With r2SCAN meta-GGA, we obtain for an In atom (neighbours O at 2.05, 2.08, 2.09, 2.14 and 2.29 Å; nearest metal Ga at 3.03 Å; 2.59 Å from the defect) at an O vacancy (charge +2; the missing O was bonded to 1 In, 1 Ga and 1 Zn; nearest metals Zn at 1.8 Å, Ga at 2.0 Å, In at 2.6 Å, In at 3.3 Å and In at 3.4 Å) in amorphous In-Ga-Zn oxide (In:Ga:Zn = 3:1:2) (remark: not checked against measurements; a learned potential made the glass; the structure isn't a minimum in HSE06; without the cell's charged background, about 0.2 eV higher per unit of positive charge; with the core hole its sign may differ) an initial-state contribution to the In 1s binding energy shift from the average over In atoms in the defect-free film of 0.29 eV and an initial-state ΔBE(In 1s) vs. the same atom without the defect of 0.44 eV.
Calculations on SiHI2 adsorbed on the Br-precovered (6.4 nm⁻²), Si-terminated (112) surface of tetragonal WSi2 (1.24 nm² cell) with r2SCAN+rVV10//rev-vdW-DF2 (remark: the same calculation in rev-vdW-DF2 missed its lab check on clean surfaces; the surface itself rearranges; the layer rearranges into a higher form than its reference, and a lower one may exist; the layer has a lower arrangement that the search missed) yield a ΔE_f (vs. HI(g), SiH4(g), H2(g)) of -1.59 eV.
With r2SCAN+rVV10, we obtain for the band of the bend of OH bonded to Si (mixed with the Si-O stretch of OH bonded to Si; motion of the slab's own bonds; the lower in wavenumber of 2 such; one mode per cell) at the reacting site after the step O-H* + Hf(MeCp)2Me(OMe) → O-Hf(MeCp)Me(OMe)* + MeCpH on hydroxylated (101) face of α-cristobalite SiO2 with 4.9 OH nm⁻² present as single silanols (1.6 nm² cell) (remark: not checked against measurements; the product may have lower forms) an absolute IR intensity A per cell (E-field perpendicular to the surface) of 2.3 km/mol.
With r2SCAN-D4/SMD//B3LYP-D4, we obtain for the oxidative attack of peracetic acid on the Ge–Si bond of GeH(SiH3)2–SiH3 (a cluster mimicking SiGe) in aqueous medium (3 further explicit waters, etchant at 1 mol/L, one-step oxidation) (remark: this method missed its lab check; the change with temperature is unreliable; ωB97M-V's barriers for Ge and SiGe are far above those from measured etch rates) a per-bond log10 TST rate (rate in s⁻¹) for 1 M etchant at T = 80 °C of 1.5.
Calculations on a Mn substitutional on Ga in β-Ga2O3 (octahedral Ga site, neutral, 4 unpaired electrons, averaged over directions) with HSE06 (partly with r2SCAN force constants) + T-matrix and Boltzmann transport (remark: the same calculation in r2SCAN missed its lab check; leaves out scattering by the defect's spin or reorientation) yield a phononic thermal conductivity at 300 K with 1 × 10¹⁷ defects per cubic centimeter of 16.2 W/(m·K), a lattice thermal conductivity (LTC) with 1 × 10^18 defects/cm^3 at T = 300 K of 16.2 W/(m·K), a lattice thermal conductivity (LTC) with 1 × 10^19 defects/cm^3 at T = 300 K of 16.2 W/(m·K), a lattice thermal conductivity at 300 K for a defect concentration of 1 × 10²⁰ cm⁻³ of 15.5 W/(m·K) and a phononic thermal conductivity at 300 K with 1 × 10²¹ defects per cubic centimetre of 11.8 W/(m·K).
With ωB97M-V/SMD//B3LYP-D4, we obtain for the second transition state in the aqueous cleavage of the Si-C bond of Si(OSiH3)2(OH)-CH3 (a cluster model of a low-k organosilicate) by HF with H3O⁺ (3 further explicit waters, etchant at 1 mol/L, its parts already together, associative path; at this point: Si-C breaks and 2 H transfers) a Si–C(leaving group) Wiberg bond index of 0.47, an IAO partial charge of the central Si of 1.89 e and an IAO partial charge of the leaving carbon atom of -0.88 e.
With ωB97M-V/SMD//B3LYP-D4 with no outer waters, we obtain for the aqueous equilibrium [RuI(H2O)5]²⁺ + I⁻ ⇌ [RuI2(H2O)4]⁺ + H2O (remark: this method missed its lab check; the method's mean absolute error on like measurements is 9.3 log units) a log K for binding at 25 °C of 8.0 and a standard Gibbs free energy change for the reaction at 25 °C of -45.8 kJ/mol.
Calculations on a Li substitutional on Al in alpha-Al2O3 (charge -2, C3 symmetry, atom: the defect's Li, with 6 O as neighbours) with HSE06 at r2SCAN's lattice yield an Einstein wavenumber ν̃_E in the stiffest direction with the remaining atoms held fixed of 499 cm^-1.
Calculations on gaseous BaCl2 (name: barium dichloride) with binary-encounter-Bethe (BEB) theory on G0W0 levels//ωB97X-D3(BJ) (remark: not checked against measurements; too low, as an outer core shell is left out) yield a total electron-impact ionization cross section at 100 eV of 11.3 Å², a total electron-impact ionization cross section at 200 eV of 8.21 Å², a total electron-impact ionization cross section at 500 eV of 4.51 Å² and a total electron-impact ionization cross section at 1000 eV of 2.66 Å².
Calculations on the reaction SnH3* + H* → SnH2* + H2(g) (elimination from an adsorbed fragment; the group's H leaves with the other site's H) at two bonded surface atoms (Si-SnH3 and Si-H) on otherwise H-terminated Si(110) (1.25 nm² cell) with rev-vdW-DF2//r2SCAN+rVV10 (remark: not checked against measurements; the path's product lies well above the lowest) yield an energy of reaction including desorption of the gaseous product of 1.70 eV, a ΔE to the adsorbed products (before desorption) of 1.60 eV and a ΔE for desorption of the volatile product of 0.10 eV.
With RPBE//r2SCAN+rVV10, we obtain for the reaction O-H* + SiH(NMe2)3 → O-SiH(NMe2)2* + HNMe2 (first ligand exchange) on hydroxylated monoclinic HfO2 (-111) with terminal and bridging OH densities of 2.3 and 2.3 nm⁻² respectively (1.31 nm² cell) (remark: not checked against measurements; includes a rearrangement after desorption; other bonds change too; the by-product is still bonded) a ΔE for desorption of the volatile product of -1.59 eV.
With transition-state theory on RPBE with r2SCAN+rVV10's prefactor, we obtain for a single W adatom at a densely packed step edge of Ir(100) (remark: the same calculation in r2SCAN+rVV10 missed its lab check on barriers; the adatom is metastable, as it's lower once it enters or rearranges the surface) an adatom jump rate per path on the terrace at 25 °C of 3.3e-15 s⁻¹, an adatom jump rate per path on the terrace at 100 °C of 8.3e-10 s⁻¹, an adatom jump rate per path on the terrace at 250 °C of 0.0012 s⁻¹ and an adatom jump rate per path on the terrace at 400 °C of 3.0 s⁻¹.
With r2SCAN meta-GGA, we obtain for an O atom (bonded to 1 Ga and 3 Zn; 2.89 Å from the defect) at interstitial H (charge +1; as a hydroxyl; nearest metals Zn at 2.4 Å, Zn at 2.4 Å, Zn at 2.4 Å, Zn at 2.7 Å and Ga at 2.7 Å) in gallium zinc oxide (amorphous, 1 Ga per 1 Zn) (remark: not checked against measurements; a learned potential made the glass; without the cell's charged background, about 0.2 eV higher per unit of positive charge; with the core hole its sign may differ) an initial-state contribution to the O 1s binding energy shift from the average over O atoms in the defect-free film of 0.22 eV and an initial-state ΔBE(O 1s) vs. the same atom without the defect of 0.38 eV.
With r2SCAN on HSE06 geometries, we obtain for a complex of a Si substitutional on Hf and a Ta substitutional on Hf in ordered Hf0.5Zr0.5O2 (space group Pc) (polar orthorhombic phase, Hf and Zr in alternate (001) planes, charge 0, spin 1/2, about C1 symmetry, nucleus: Si with 4 O at 1.64 to 1.69 Å, part of the defect, 4.16 Å from the atom with the most spin) (remark: this charge is never the stable one; the isotropic part lacks core polarization) an A_iso(²⁹Si) of -0.05 MHz and a ²⁹Si dipolar hyperfine coupling T (A∥ = a_iso + 2T) of -0.18 MHz.
With rev-vdW-DF2, we obtain for an ordered monolayer of the thiol C11H24OS (R-SH → RS* + ½ H2, R = 11-hydroxyundecyl) on bare Rh(111) (5.36 molecules per nm², 1 per cell) (remark: this kind of calculation missed its lab check) a film thickness from the topmost atom of the uncoated substrate to the topmost atom of the monolayer, ignoring hydrogen of 17.1 Å.
Calculations on a free-standing 6-cation-layer film of hexagonal P-3m1 La2O3 with (10-11) faces (indexed on a 3.9 × 3.9 × 6.1 Å cell, 2×1 cell, with 5 H2O taken up on each face per 55 Å² cell) with r2SCAN+rVV10 (remark: this method missed its lab check) yield a surface formation energy (mean of both faces, relative to the crystal and free H2O at 0 K) of -0.90 J m-2 and a mean H2O uptake energy per molecule, relative to the adsorbate-free film (negative if downhill) of -1.637 eV.
Calculations on HCO on Ru(10-15) + 2.4 Me-amd/nm² precoverage (1.69 nm² cell, Me-amd: N,N'-dimethylacetamidinate) with r2SCAN+rVV10//rev-vdW-DF2 (remark: the same calculation in rev-vdW-DF2 missed its lab check on clean surfaces; an adsorbed state may be short-lived) yield a ΔE_f (vs. CH4(g), H2O(g), H2(g)) of 0.81 eV.
Calculations on a Ni substitutional on N in W2N (space group I4_1/amd) with RPBE on r2SCAN geometries (remark: not checked against measurements; the host's order may not be its lowest) yield a solution energy of Ni relative to bulk Ni and N2 of 3.16 eV.
With PBE0-D3(BJ) on r2SCAN+rVV10 geometries, we obtain for the reaction Si-C + CH3OH → Si-OCH3 + H-C of one molecule with one Si-C bond in amorphous hydrogenated silicon carbide (a-SiC:H) containing 42 at.% hydrogen (Si40C44H60 model) (at one 1.88 Å bond picked for a low transition state, with the attacked Si bonded to 4 C, and the leaving C to 4 Si at angles of 85°, 119° and 137° to the bond) (remark: the same calculation in r2SCAN+rVV10 missed its lab check on reaction energies; the glass is a bond-switching model; other bonds change too; the attacked bond doesn't fully break) an energy of the product minus that of the free molecule plus the empty glass of 1.00 eV.
Calculations on cyclo[CH(CH3)CH2CH2CH2CH2]* + * → cyclo[C(CH3)CH2CH2CH2CH2]* + H* on Si-terminated ZrSi2(021), Miller indices referred to axes with c < a < b with r2SCAN+rVV10//rev-vdW-DF2 (remark: the same calculation in rev-vdW-DF2 missed its lab check) yield a barrier height from the adsorbed reactant to the transition state of 1.01 eV and an energy of the activated complex relative to the reactant in the gas phase of 0.52 eV.
With ωB97X-D3(BJ), we obtain for the gas-phase ligand exchange HfH2(CH3O)2 + AlH3 → HfH3(CH3O) + AlH2(CH3O) a ΔS_r(T = 298 K, P = 1 bar) of 0.4 J/(mol K) and a change in zero-point energy on reaction of 2.7 kJ/mol.
With HSE06 hybrid DFT, we obtain for cation-codoped polar orthorhombic ZrO2 containing Ga (3.12% of cation sites) and V (3.12% of cation sites) (stress-free, one quasi-random Zr30GaVO64 cell) a mean static k value at fixed strain of 28.0, a static dielectric constant along the long a axis at fixed strain of 22.0, a κ along b (static, fixed strain) of 30.3 and an ε_c at fixed strain (static, polar axis) of 31.9.
With rev-vdW-DF2 on r2SCAN+rVV10 geometries, we obtain for the reaction Si-C + HBr → Si-Br + H-C of one molecule with one Si-C bond in hydrogen-free a-SiOC containing 9 at.% carbon (Si42C10O64 cell) (at one 1.85 Å bond picked as typical, with the attacked Si bonded to 3 O and 1 C, and the leaving C to 4 Si at angles of 106°, 114° and 122° to the bond) (remark: not checked against measurements; the glass is a bond-switching model) a ΔE(free molecule + empty glass → pre-reaction complex) of -0.44 eV.
Calculations on W5Si3 (space group I4/mcm) (W5Si3-type structure, in shear on (110) along [1-11], other stresses relaxed) with DFT (PBEsol) yield a shear stress based on instantaneous area at a shear strain γ of 1.4% of 1.98 GPa, a shear stress based on instantaneous area at a shear strain γ of 3.5% of 4.91 GPa, a shear stress based on instantaneous area at a shear strain γ of 7% of 9.49 GPa, a shear stress based on instantaneous area at a shear strain γ of 10.5% of 13.4 GPa, a shear stress based on instantaneous area at a shear strain γ of 14% of 16.1 GPa and a shear stress based on instantaneous area at a shear strain γ of 17.5% of 17.6 GPa.
Calculations on an In atom (bonded to 6 O at 2.09 to 2.34 Å) in indium gallium oxide (amorphous, 2 In per 1 Ga) (defect-free, quenched sample 7) with r2SCAN with semicore states (remark: such values missed their lab check, which had only other elements; a learned potential made the glass) yield a ¹¹⁵In nuclear quadrupole coupling constant (C_Q) of -205 MHz.
Calculations on F migration by the interstitial mechanism in Ti5Si3 (space group P63/mcm) with PBEsol on rescaled r2SCAN geometries (remark: not checked against measurements) yield a migration energy for three-dimensional diffusion excluding zero-point energy of 4.23 eV and a ZPE-corrected 3D migration barrier (ZPE from r2SCAN) of 4.23 eV.
With HSE06-D3(BJ) on r2SCAN+rVV10 geometries, we obtain for an antiparallel bilayer of H-WTe2 on HfS2 in AbC AcA stacking (sites lettered from the bottom, anions in capitals, strained to a common lattice) (remark: not checked against measurements; rough, as the gap is nearly or fully closed) a potential step (top vacuum minus bottom vacuum) of 42.6 mV.
With r2SCAN meta-GGA, we obtain for the 11 O atoms (those within 4 Å of the defect) at an O vacancy holding one H (charge +1; as H on metal; the missing O was bonded to 3 In; nearest metals In at 1.9 Å, In at 2.1 Å, In at 2.3 Å, In at 3.1 Å and Ga at 3.3 Å) in amorphous mixed oxide of indium, gallium and zinc in the atomic proportions 2:1:1 (remark: not checked against measurements; a learned potential made the glass; without the cell's charged background, about 0.2 eV higher per unit of positive charge) an average initial-state O 1s BE shift vs. the same atoms in the defect-free cell of 0.23 eV.
Calculations on an InS monolayer with the GaSe structure on polar monolayer Ga2Se3 with the α-In2Se3 structure (1×1 on 1×1 cells, the polar layer strained to fit, the polar layer's dipole towards GaSe-type InS, which lies on its fourfold side) with optB86b-vdW (remark: not checked against measurements; sensitive to the choice of valence shells) yield a layer-layer binding energy of 19.16 meV/Å² and an interlayer separation measured between the facing planes of atoms of 3.000 Å.
With r2SCAN ΔSCF on r2SCAN+rVV10 geometries, we obtain for a surface Si atom (bonded to 2 Si and Ge, and to O of the adsorbate; 2.8 Å below the adsorbate-free surface's top heavy atom) beside reacted RuO4 (split into O2Ru (on Ge and Si), O (on Si) and O (on Ge and Si)) on (OH + H)/Si0.5Ge0.5(100) (Si–OH and Ge–H on each dimer, alternate sides of the row) (coverage 0.82 per nm²) (remark: its lab check passed, but had no case like this; one random arrangement of the alloy; other products may be lower) a binding energy E_b of the silicon 2p3/2 level with respect to the vacuum level of the surface without adsorbates (calibrated to one measured line) of 104.73 eV, a Si 2p3/2 BE shift from the substrate signal of 1.09 eV, a Si 2p3/2 BE shift from the substrate line (initial-state part only) of 0.77 eV and a final-state contribution to the Si 2p3/2 core-level shift relative to the substrate peak of 0.32 eV.
Calculations on an H atom (of a hydroxyl; nearest O at 0.966 and 2.41 Å; its O has Ga at 1.98 Å (which has 5 O), In at 2.29 Å (6 O)) at interstitial H (charge -1; as a hydroxyl; nearest metals Ga at 2.4 Å, Ga at 2.4 Å, Ga at 2.5 Å, In at 2.6 Å and Ga at 2.8 Å) in amorphous mixed oxide of indium, gallium and zinc in the atomic proportions 1:4:1 with r2SCAN meta-GGA (remark: such values missed their lab check, which had only other elements; a learned potential made the glass; metals trap two of the electrons, and in HSE06 such forms are almost never as stable as charge +1; includes a lasting rearrangement of the glass) yield a C_Q (e²qQ/h) of ²H of 0.302 MHz and an asymmetry η_Q of the quadrupole coupling tensor of 0.05.
Calculations on O diffusion along the coincidence interface of Ru(0001) with Si-terminated 3C-SiC(111) (matched at 4:3 surface cells, rotated by 30°, SiC strained by 1.4% and 1.4%) with r2SCAN meta-GGA (remark: this method missed its lab check; an idealized interface) yield a substitutional O energy relative to the most stable O site there of 0.47 eV and an energy of the O interstitial relative to the lowest-energy O configuration there of 0.00 eV.